| formula | space group | case | observed | functional | remark | result |
|---|---|---|---|---|---|---|
| amorphous Al2O3 with 7.2 OH per 100 Å² of surface | - | 1,2,4-triazole adsorbed, supercell area 1.11 nm², p_gas = 10 Pa | - | transition-state theory on HSE06-D3(BJ)//r²SCAN+rVV10 | not checked against measurements; includes a surface proton's move; one patch of a glass that a learned potential made; the slab has a lower form | log10 of the equilibrium fractional coverage by the intact molecule, ignoring reactions (250 °C) -0.1 |
| gas-phase reaction Ge(EtCp)2 → Ge(EtCp) + EtCp | - | - | - | ωB97M-V//PBE0-D3(BJ) | not checked against measurements | bond dissociation enthalpy at 298 K 263.4 kJ/mol; Gibbs energy of reaction at 298 K and 1 bar 202 kJ/mol; Gibbs energy of reaction at 500 K and 1 bar 157 kJ/mol; Gibbs energy of reaction at 700 K and 1 bar 113 kJ/mol |
| gas-phase reaction Al(NMe2)(OiPr)2 → Al(NMe2)(OiPr) + OiPr | - | - | - | ωB97M-V//PBE0-D3(BJ) | not checked against measurements | bond dissociation enthalpy at 298 K 493.0 kJ/mol; Gibbs energy of reaction at 298 K and 1 bar 435 kJ/mol; Gibbs energy of reaction at 500 K and 1 bar 393 kJ/mol; Gibbs energy of reaction at 700 K and 1 bar 351 kJ/mol |
| W substituting for one Ru atom 2.3 Å beneath the stepped Ru(10-15) surface | - | - | - | rev-vdW-DF2 | this method missed its lab check on pure metals | substitution energy (W taken from solid W, Ru returned to solid Ru) -0.61 eV; segregation energy (from the like site 3.9 Å deep, negative if this site is favored) -0.26 eV |
| reaction Ir(cyclo[CH2CHCHCHCHCH])(MeCp)* → Ir(MeCp)* + cyclo[CH2CHCHCHCHCH]* on Ir(111) | - | - | - | RPBE//rev-vdW-DF2 | this method puts whole depositions too far uphill | reaction energy (each species adsorbed separately) -1.55 eV |
| anatase TiO2 | I41/amd | - | band gap 3.3 eV (anatase) | G0W0@PBEsol on r²SCAN+rVV10 geometries | not checked against measurements | calculated band gap 3.91 eV |
| O vacancy occupied by two H in amorphous Ga2O3 | - | EF at the CBM, chemical potentials referenced to ½O2 and ½H2 | - | DD-PBE0 | a learned potential made the glass; not checked against measurements | standard deviation over sites of the formation energy (charge +2) 0.28 eV; standard deviation over sites of the formation energy (charge 0) 0.29 eV |
| otherwise H-terminated Si(110) | - | band of the Si-Cl stretch of Cl bonded to Si (mixed with the motion of the slab's own bonds; one mode per cell) at the reacting site before the step Cl* + H* → HCl(g) (at two bonded surface atoms (Si-Cl and Ge-H)), simulation cell of 1.3 nm² | - | rev-vdW-DF2 | - | mean length of the stretching bonds 2.107 Å |
| TiN(100) slab, initially bare, with Br surface coverage of 16.8 atoms per square nanometre | - | cell area 0.71 nm² | - | rev-vdW-DF2//r²SCAN+rVV10 | a rebuilt layer, which a real surface needn't reach; the slab may be too thin | work function 5.35 eV; change in work function from the unmodified surface 2.16 eV |
| low-density non-crystalline InGaZnO4 (mass density 5.53 g/cm³) | - | O atom (bonded to 1 In, 1 Ga and 1 Zn; 3.50 Å from the defect) at an O vacancy holding two H (charge 0; as two H on metals; the missing O was bonded to 1 Ga and 2 Zn; nearest metals Zn at 1.7 Å, Ga at 2.2 Å, Zn at 2.6 Å, Zn at 3.3 Å and Ga at 3.7 Å) | - | LAK on r²SCAN geometries | such values missed their lab check; a learned potential made the glass; includes a lasting rearrangement of the glass | quadrupole coupling C_Q of ¹⁷O 4.47 MHz |
| Al(CH3)2Cl adsorbed on Al-terminated γ-TiAl(110) precovered with 8.8 Cl per nm² | - | 1.37 nm² cell | - | optB88-vdW//rev-vdW-DF2 | the same calculation in rev-vdW-DF2 missed its lab check on clean surfaces; the surface itself rearranges; the layer rearranges into a lower form than its reference; an adsorbed state may be short-lived; the search may have missed a lower arrangement of the layer; may include a further rebuilding of the surface; the layer is metastable | adsorption energy (negative if bound) -0.50 eV |
| metathesis reaction TiF4 + Si2H6 → TiHF3 + SiH3SiH2F in the gas phase | - | - | - | transition-state theory with Eckart tunneling on r²SCAN-D4//ωB97X-D3(BJ) | not checked against measurements | log10 of the rate constant in cm³ molecule⁻¹ s⁻¹ (100 °C, high-pressure limit) -28.4; log10 of the rate constant in cm³ molecule⁻¹ s⁻¹ (200 °C, high-pressure limit) -25.3; log10 of the rate constant in cm³ molecule⁻¹ s⁻¹ (300 °C, high-pressure limit) -23.2; log10 of the rate constant in cm³ molecule⁻¹ s⁻¹ (400 °C, high-pressure limit) -21.7 |